Relaxed structures from a DFT study of a Si dangling bond (backed by two Si and one Ge, a centre of the Pb family) near the interface of SiO2 on Si0.75Ge0.25(001) strained to Si

They can include metastable forms and reference structures, such as a clean host or a free molecule. Learned potentials proposed many of the starting structures, and made any amorphous part.

A reaction's end (Ge20H7O69SSi113, net moment 1 μB), relaxed in r2SCAN:
210
Lattice="10.8886 0 0 0 10.8886 0 0.5327 0.1803 30.2467" pbc="T T T"
O 2.836 8.191 0.15
O 8.346 2.705 0.242
Si 4.426 4.108 0.624
Si 1.68 7.095 0.593
Si 3.955 9.314 0.629
Si 1.302 1.272 0.701
Si 9.163 9.097 0.739
Si 7.269 1.56 0.754
Si 9.463 3.772 0.833
Si 7.473 7.372 0.751
Si 2.837 5.408 1.837
Si 5.603 8.198 1.936
Si 2.845 0.036 1.965
Si 5.702 2.764 2.044
Si 8.341 5.519 1.96
Si 0.117 8.198 1.959
Si 8.312 10.844 2.086
Si 0.068 2.599 2.171
Si 4.235 1.4 3.317
Si 1.523 4.065 3.309
Si 4.226 6.769 3.251
Si 1.49 9.549 3.336
Si 7.019 4.146 3.388
Si 9.721 6.801 3.367
Si 6.874 9.546 3.401
Si 9.633 1.27 3.513
Si 2.892 8.168 4.643
Si 2.897 2.757 4.703
Ge 0.162 5.407 4.749
Ge 5.556 5.441 4.737
Si 8.319 8.183 4.703
Si 8.331 2.752 4.77
Ge 0.146 10.815 4.835
Ge 5.529 10.907 4.779
Ge 1.541 1.392 6.143
Si 4.212 4.075 6.15
Ge 1.557 6.832 6.117
Ge 6.968 6.835 6.137
Si 4.175 9.496 6.129
Ge 6.95 1.407 6.166
Si 9.682 4.056 6.168
Si 9.632 9.472 6.185
Si 0.145 2.725 7.547
Si 5.569 2.753 7.544
Si 2.889 5.447 7.53
Si 8.326 5.425 7.515
Si 0.139 8.147 7.525
Si 5.566 8.191 7.516
Si 2.868 10.869 7.523
Si 8.314 10.885 7.535
Si 4.208 1.375 8.867
Si 9.654 1.373 8.906
Si 1.532 4.071 8.88
Si 6.97 4.08 8.896
Si 4.226 6.83 8.898
Si 9.676 6.783 8.877
Si 1.498 9.514 8.878
Si 6.939 9.532 8.882
Si 8.318 8.159 10.207
Si 2.899 2.741 10.253
Si 8.317 2.743 10.295
Ge 5.591 5.438 10.282
Ge 11.024 5.392 10.273
Si 2.875 8.202 10.265
Ge 5.555 10.906 10.265
Ge 11.013 10.865 10.28
Si 9.612 9.482 11.627
Ge 1.542 1.386 11.661
Ge 6.912 1.413 11.714
Si 4.234 4.064 11.68
Si 9.675 4.05 11.715
Ge 1.542 6.79 11.66
Ge 6.998 6.831 11.684
Si 4.191 9.567 11.675
Si 10.966 8.124 12.975
Si 5.58 8.229 12.993
Si 8.254 10.818 12.999
Si 11.046 2.691 13.071
Si 2.933 5.428 13.059
Si 8.35 5.432 13.093
Si 2.885 10.934 13.1
Si 5.54 2.78 13.161
Si 9.637 1.244 14.293
Si 1.474 9.447 14.258
Si 1.564 4.064 14.396
Si 4.306 6.866 14.365
Si 6.889 9.528 14.43
Si 6.99 4.119 14.493
Si 9.676 6.828 14.46
Si 4.166 1.44 14.573
Si 8.385 2.636 15.697
Si 2.832 8.154 15.656
Ge 11.099 5.445 15.776
Ge 5.792 5.715 15.85
Si 8.295 8.212 15.788
Si 11.017 10.598 15.783
Ge 5.563 10.922 15.891
Si 2.998 2.998 15.972
O 0.93 1.079 16.202
H 0.791 9.594 16.8
Si 10.024 3.717 16.959
Si 7.252 1.185 17.149
Si 4.19 4.634 17.105
Si 1.799 6.617 17.095
Si 4.044 9.51 17.095
Si 9.326 9.759 17.172
Si 0.722 2.107 17.436
O 2.243 2.699 17.46
Ge 7.032 7.114 17.499
O 3.013 5.657 17.644
O 8.274 10.903 17.695
H 9.559 4.124 18.289
O 6.722 2.037 18.436
O 4.987 4.048 18.401
O 1.05 7.269 18.384
S 2.678 10.468 18.441
O 9.839 8.952 18.509
Si 5.442 8.495 18.603
O 11.031 1.294 18.72
H 3.614 0.264 19.124
Si 6.278 3.426 19.138
O 7.536 4.452 19.221
Si 10.61 7.688 19.192
O 9.626 6.388 19.273
Si 8.043 5.996 19.418
O 5.963 9.821 19.46
O 4.833 7.477 19.747
Si 10.841 1.284 20.323
O 5.798 3.107 20.63
O 9.265 1.208 20.733
O 11.078 8.17 20.663
O 0.623 2.641 20.856
O 0.656 10.837 20.935
O 4.657 0.767 21.012
O 7.744 6.336 20.992
Si 5.646 10.374 20.957
O 3.213 2.909 21.267
Si 4.575 7.636 21.345
Si 4.688 2.321 21.489
O 1.583 4.968 21.598
Si 10.941 9.482 21.598
O 7.023 10.864 21.615
O 3.043 7.244 21.665
Si 1.736 3.348 21.779
O 4.925 9.166 21.765
Si 8.577 0.256 21.861
O 9.357 9.728 21.863
O 5.509 6.646 22.21
Si 7.009 6.096 22.421
Si 2.319 6.077 22.516
O 6.988 4.531 22.867
O 5.193 2.507 23.017
O 0.803 9.22 22.998
O 8.733 0.971 23.293
O 1.428 2.848 23.281
O 3.446 5.247 23.331
O 1.329 6.725 23.609
O 7.686 6.952 23.619
Si 6.194 3.492 23.836
H 1.895 3.237 24.028
Si 0.661 8.093 24.148
O 10.008 7.782 24.432
Si 8.084 1.209 24.745
O 7.191 2.56 24.698
O 5.326 4.373 24.882
Si 3.903 5.124 24.865
Si 8.595 7.228 24.928
O 7.184 10.798 25.152
O 2.737 4.205 25.529
O 4.027 6.58 25.543
O 1.349 8.613 25.498
O 8.778 5.827 25.737
O 9.312 1.441 25.769
O 7.968 8.364 25.908
O 5.444 8.822 25.943
H 2.819 10.6 26.05
Si 6.888 9.549 26.152
O 0.76 2.688 26.389
Si 4.534 7.663 26.639
Si 2.137 9.443 26.64
Si 2.037 3.569 26.839
Si 10.157 2.244 26.881
O 9.366 3.624 27.223
Si 8.987 5.205 27.218
O 3.242 8.412 27.27
O 3.125 2.624 27.565
O 5.303 4.152 27.64
O 6.932 10.176 27.652
O 1.635 4.791 27.807
O 5.384 6.833 27.751
O 1.089 9.975 27.756
O 10.191 6.043 27.938
O 5.38 1.447 27.96
O 7.606 5.388 28.03
O 10.354 1.205 28.116
Si 4.579 2.823 28.239
Si 6.025 5.452 28.314
Si 6.165 0.238 28.715
Si 0.594 5.54 28.786
Si 11.032 10.776 28.794
O 9.928 9.752 29.407
O 1.401 6.742 29.504
O 5.114 10.206 29.536
H 7.721 7.321 29.562
O 7.236 0.945 29.69
O 4.433 3.12 29.828
O 10.939 4.461 29.85
O 5.781 5.366 29.922
H 2.359 2.405 29.966
O 0.984 0.338 30.095

A reaction's end (Ge20H7O69SSi113, net moment 1 μB), relaxed in HSE06:
210
Lattice="10.8886 0 0 0 10.8886 0 0.5327 0.1803 30.2467" pbc="T T T"
O 2.839 8.19 0.173
O 8.341 2.711 0.271
Si 4.417 4.122 0.642
Si 1.681 7.097 0.611
Si 3.955 9.313 0.648
Si 1.301 1.266 0.714
Si 7.264 1.566 0.771
Si 7.48 7.377 0.784
Si 9.168 9.104 0.762
Si 9.458 3.777 0.855
Si 2.838 5.419 1.861
Si 2.837 0.028 1.981
Si 8.341 5.521 1.986
Si 0.118 8.199 1.975
Si 5.604 8.201 1.953
Si 5.694 2.768 2.053
Si 8.311 10.85 2.098
Si 0.072 2.602 2.178
Si 4.23 1.401 3.323
Si 1.526 4.066 3.318
Si 4.228 6.776 3.267
Si 7.015 4.145 3.399
Si 9.723 6.804 3.381
Si 1.49 9.545 3.353
Si 6.877 9.549 3.409
Si 9.635 1.276 3.519
Si 2.9 2.759 4.709
Ge 5.556 5.444 4.746
Si 2.896 8.169 4.656
Si 8.322 8.187 4.707
Si 8.334 2.754 4.774
Ge 0.167 5.407 4.757
Ge 0.145 10.818 4.842
Ge 5.532 10.912 4.782
Ge 1.545 1.394 6.148
Ge 1.562 6.829 6.128
Ge 6.971 6.838 6.142
Si 4.183 9.498 6.132
Ge 6.955 1.408 6.17
Si 4.213 4.075 6.155
Si 9.686 4.056 6.171
Si 9.631 9.473 6.189
Si 0.15 2.727 7.549
Si 5.573 2.756 7.542
Si 2.894 5.444 7.537
Si 8.332 5.426 7.511
Si 0.14 8.151 7.523
Si 5.57 8.195 7.52
Si 2.878 10.87 7.518
Si 8.317 10.884 7.539
Si 4.213 1.378 8.859
Si 9.663 1.371 8.902
Si 1.537 4.068 8.886
Si 6.978 4.08 8.885
Si 4.231 6.831 8.897
Si 9.677 6.788 8.87
Si 1.513 9.51 8.865
Si 6.943 9.533 8.886
Si 8.325 8.161 10.204
Si 2.908 2.735 10.253
Si 8.324 2.743 10.278
Ge 5.602 5.438 10.27
Ge 11.029 5.406 10.264
Si 2.876 8.199 10.26
Ge 5.553 10.909 10.261
Ge 11.038 10.864 10.263
Si 9.648 9.474 11.605
Ge 1.562 1.37 11.667
Ge 6.922 1.413 11.696
Si 4.247 4.063 11.666
Si 9.676 4.061 11.688
Ge 1.545 6.792 11.667
Ge 6.998 6.834 11.678
Si 4.184 9.569 11.667
Si 8.287 10.814 12.943
Si 11.063 2.72 13.029
Si 2.948 5.423 13.047
Si 10.975 8.123 12.991
Si 5.572 8.236 12.974
Si 5.55 2.78 13.142
Si 8.354 5.429 13.073
Si 2.884 10.904 13.126
Si 9.644 1.285 14.233
Si 1.455 9.441 14.324
Si 1.583 4.055 14.385
Si 4.284 6.888 14.355
Si 6.931 9.526 14.361
Si 4.201 1.421 14.549
Si 6.985 4.138 14.474
Si 9.67 6.811 14.453
Si 10.91 10.745 15.591
Si 8.386 2.652 15.653
Si 2.849 8.163 15.703
Ge 11.121 5.436 15.764
Ge 5.778 5.74 15.825
Si 8.27 8.196 15.755
Ge 5.642 10.914 15.826
Si 3.02 2.961 15.943
O 1.038 0.843 16.411
Si 10.071 3.658 16.907
Si 4.053 9.612 17.041
Si 9.395 9.733 17.042
Si 7.317 1.165 17.104
Si 4.203 4.604 17.059
Si 1.825 6.584 17.111
O 2.293 2.631 17.439
Si 0.771 2.05 17.453
Ge 6.984 7.148 17.487
O 3.025 5.603 17.638
O 8.38 10.904 17.609
O 5.027 3.987 18.32
H 9.619 4.045 18.254
O 6.794 2.007 18.404
O 1.087 7.2 18.436
O 9.945 8.915 18.354
Si 5.412 8.576 18.577
O 11.116 1.379 18.824
S 2.326 9.9 18.92
Si 6.31 3.391 19.082
Si 10.605 7.668 19.149
O 7.548 4.442 19.17
O 9.605 6.39 19.228
Si 8.023 5.991 19.384
O 5.969 9.87 19.461
H 2.937 10.957 19.48
O 4.808 7.558 19.737
H 2.507 9.124 20.007
Si 10.801 1.364 20.4
O 5.79 3.088 20.567
O 10.999 8.224 20.621
O 9.211 1.288 20.743
Si 5.607 10.44 20.933
O 4.565 0.793 20.957
O 0.566 2.705 20.978
O 7.751 6.301 20.969
O 0.551 10.899 21.039
O 3.188 2.969 21.224
Si 4.601 7.687 21.34
Si 4.654 2.35 21.431
O 1.588 5.023 21.643
Si 10.81 9.507 21.589
O 6.943 11.004 21.614
O 3.068 7.289 21.671
Si 8.51 0.313 21.842
Si 1.741 3.404 21.821
O 4.912 9.226 21.757
O 9.22 9.747 21.777
O 5.551 6.717 22.198
Si 7.029 6.106 22.407
Si 2.34 6.134 22.54
O 6.944 4.55 22.859
O 5.159 2.53 22.959
O 0.652 9.226 22.989
O 8.734 0.942 23.302
O 1.518 2.891 23.329
O 3.467 5.307 23.351
O 1.359 6.796 23.624
O 7.745 6.937 23.598
Si 6.158 3.487 23.806
H 1.969 3.306 24.069
Si 0.642 8.132 24.169
O 10.03 7.75 24.542
O 7.162 2.544 24.643
Si 8.07 1.212 24.74
O 5.294 4.331 24.882
Si 3.902 5.133 24.885
Si 8.586 7.217 24.952
O 7.178 10.807 25.17
O 2.712 4.239 25.537
O 1.381 8.726 25.453
O 4.062 6.573 25.575
O 9.293 1.479 25.759
O 8.731 5.821 25.771
O 7.932 8.366 25.896
O 5.424 8.84 25.975
H 2.868 10.645 26.143
Si 6.871 9.561 26.167
O 0.75 2.701 26.409
Si 4.531 7.668 26.668
Si 2.149 9.476 26.659
Si 2.026 3.586 26.849
Si 10.145 2.251 26.885
O 9.356 3.627 27.242
Si 8.975 5.206 27.247
O 3.219 8.4 27.271
O 3.131 2.653 27.559
O 5.313 4.167 27.661
O 6.917 10.194 27.663
O 1.624 4.796 27.826
O 5.385 6.847 27.782
O 1.077 9.971 27.766
O 10.188 6.043 27.948
O 5.367 1.462 27.995
O 10.335 1.189 28.097
O 7.605 5.396 28.072
Si 4.575 2.845 28.255
Si 6.024 5.465 28.344
Si 6.157 0.25 28.737
Si 0.586 5.544 28.806
Si 11.02 10.777 28.799
O 9.929 9.752 29.428
O 1.399 6.736 29.529
H 7.736 7.319 29.597
O 5.116 10.212 29.561
O 7.23 0.953 29.708
O 4.41 3.154 29.836
O 10.924 4.473 29.869
O 5.774 5.379 29.947
H 2.389 2.387 29.988
O 0.971 0.36 30.09

A reaction's end (Ge20H7O69SSi113, net moment 1 μB), relaxed in HSE06:
210
Lattice="10.8886 0 0 0 10.8886 0 0.5327 0.1803 30.2467" pbc="T T T"
O 2.83 8.197 0.176
O 8.329 2.722 0.267
Si 4.419 4.125 0.634
Si 1.676 7.1 0.609
Si 1.297 1.268 0.71
Si 3.945 9.321 0.652
Si 7.256 1.574 0.77
Si 9.452 3.782 0.848
Si 7.472 7.384 0.773
Si 9.162 9.113 0.751
Si 2.835 5.422 1.852
Si 5.597 8.205 1.948
Si 2.828 0.035 1.986
Si 8.333 5.529 1.977
Si 0.108 8.204 1.969
Si 5.686 2.773 2.054
Si 8.301 10.855 2.093
Si 0.06 2.6 2.172
Si 4.217 1.41 3.324
Si 1.514 4.071 3.305
Si 4.218 6.782 3.261
Si 7.005 4.155 3.394
Si 9.71 6.813 3.375
Si 1.475 9.552 3.35
Si 6.864 9.555 3.403
Si 9.62 1.281 3.515
Si 2.882 8.174 4.649
Si 2.88 2.769 4.704
Ge 0.153 5.411 4.746
Ge 5.542 5.452 4.742
Si 8.307 8.194 4.703
Si 8.318 2.761 4.768
Ge 0.127 10.825 4.839
Ge 5.516 10.916 4.778
Ge 1.521 1.408 6.142
Si 4.191 4.087 6.149
Ge 1.545 6.835 6.118
Ge 6.953 6.848 6.137
Si 4.162 9.505 6.128
Ge 6.937 1.415 6.162
Si 9.669 4.065 6.162
Si 9.612 9.482 6.186
Si 11.011 2.737 7.548
Si 5.548 2.76 7.529
Si 8.313 5.432 7.502
Si 2.876 5.456 7.535
Si 5.551 8.204 7.517
Si 11.012 8.156 7.513
Si 2.85 10.88 7.509
Si 8.294 10.892 7.535
Si 4.189 1.381 8.848
Si 9.63 1.382 8.903
Si 1.514 4.08 8.878
Si 6.949 4.087 8.867
Si 4.21 6.848 8.898
Si 9.658 6.796 8.858
Si 1.483 9.523 8.859
Si 6.921 9.543 8.885
Si 2.882 2.738 10.235
Si 8.307 8.167 10.196
Si 8.272 2.746 10.273
Ge 5.586 5.446 10.258
Ge 11.009 5.421 10.257
Si 2.861 8.233 10.256
Ge 5.523 10.916 10.259
Ge 10.995 10.864 10.26
Ge 1.536 1.367 11.642
Si 4.222 4.068 11.639
Ge 1.515 6.835 11.648
Si 9.601 9.485 11.618
Ge 6.863 1.422 11.712
Si 9.631 4.077 11.655
Ge 6.984 6.841 11.668
Si 4.164 9.591 11.692
Si 11.01 2.71 12.967
Si 2.933 5.446 12.994
Si 5.562 8.234 12.977
Si 10.957 8.153 13.001
Si 8.215 10.809 12.96
Si 8.34 5.443 13.07
Si 2.845 10.933 13.147
Si 5.481 2.793 13.159
Si 9.613 1.274 14.196
Si 1.523 4.086 14.229
Si 4.286 6.859 14.335
Si 6.959 4.133 14.443
Si 1.44 9.46 14.352
Si 6.892 9.502 14.418
Si 9.675 6.818 14.451
Si 4.103 1.48 14.604
Si 8.357 2.646 15.6
Si 10.912 10.811 15.597
Ge 11.152 5.406 15.729
Si 2.85 8.134 15.671
Ge 5.77 5.704 15.82
Si 8.302 8.201 15.802
Ge 5.578 10.928 15.864
O 0.988 1.062 16.274
Si 3.486 2.511 16.738
Si 9.988 3.712 16.859
Si 7.303 1.197 17.103
Si 1.856 6.549 17.081
Si 4.083 9.491 17.089
Si 9.42 9.784 17.079
Si 4.316 4.606 17.242
Si 0.65 2.12 17.454
Ge 7.047 7.066 17.511
H 4.266 1.556 17.582
O 2.119 2.763 17.642
O 3.054 5.583 17.633
O 8.349 10.923 17.612
H 9.478 4.2 18.14
O 6.819 2.131 18.351
O 1.12 7.226 18.368
O 9.992 8.965 18.383
S 2.777 10.47 18.494
O 5.25 4.337 18.557
Si 5.483 8.495 18.61
O 10.937 1.317 18.729
H 2.285 9.294 18.921
Si 10.678 7.705 19.144
Si 6.442 3.458 19.198
O 9.676 6.436 19.274
O 7.744 4.41 19.386
Si 8.116 5.996 19.463
O 6.007 9.812 19.466
O 4.817 7.503 19.743
Si 10.839 1.318 20.336
O 5.906 3.001 20.627
O 11.144 8.229 20.598
O 9.281 1.261 20.801
O 0.677 2.656 20.833
O 0.665 10.865 20.918
O 4.65 0.752 21.05
O 7.792 6.396 21.016
Si 5.65 10.38 20.95
O 3.284 2.967 21.197
Si 4.593 7.646 21.344
Si 4.724 2.31 21.469
O 1.616 4.973 21.61
Si 10.949 9.508 21.564
O 7.03 10.879 21.602
Si 1.805 3.354 21.743
O 3.063 7.253 21.673
O 4.948 9.168 21.767
O 9.361 9.728 21.796
Si 8.58 0.255 21.868
O 5.536 6.659 22.196
Si 7.037 6.128 22.43
Si 2.333 6.094 22.526
O 6.997 4.562 22.867
O 5.187 2.546 23.003
O 0.781 9.235 22.974
O 1.541 2.806 23.237
O 8.742 0.894 23.331
O 3.454 5.281 23.357
O 1.321 6.752 23.589
O 7.703 6.974 23.638
Si 6.198 3.511 23.82
H 1.981 3.209 23.989
Si 0.663 8.12 24.135
O 10.02 7.81 24.463
O 7.204 2.567 24.654
Si 8.076 1.21 24.755
O 5.333 4.374 24.883
Si 3.914 5.13 24.884
Si 8.604 7.258 24.948
O 7.158 10.828 25.199
O 2.744 4.215 25.541
O 1.38 8.657 25.46
O 4.045 6.577 25.571
O 9.299 1.467 25.777
O 8.785 5.862 25.762
O 7.968 8.398 25.916
O 5.443 8.825 25.972
H 2.834 10.628 26.087
Si 6.877 9.567 26.18
O 0.757 2.699 26.391
Si 2.139 9.46 26.638
Si 4.531 7.667 26.661
Si 2.031 3.582 26.843
Si 10.155 2.259 26.883
O 9.373 3.644 27.226
Si 8.987 5.222 27.233
O 3.23 8.417 27.269
O 3.118 2.646 27.578
O 5.306 4.16 27.657
O 1.068 9.97 27.742
O 6.91 10.185 27.683
O 1.614 4.795 27.812
O 5.374 6.84 27.779
O 5.361 1.46 27.99
O 7.601 5.399 28.036
O 10.184 6.054 27.966
O 10.353 1.21 28.108
Si 4.569 2.84 28.256
Si 6.024 5.46 28.33
Si 6.148 0.252 28.741
Si 0.588 5.544 28.803
Si 11.029 10.782 28.787
O 9.931 9.767 29.422
O 1.405 6.734 29.525
H 7.725 7.323 29.587
O 5.103 10.226 29.57
O 7.219 0.962 29.71
O 4.413 3.15 29.838
O 10.93 4.473 29.871
O 5.787 5.371 29.936
H 2.385 2.403 29.998
O 0.996 0.349 30.075
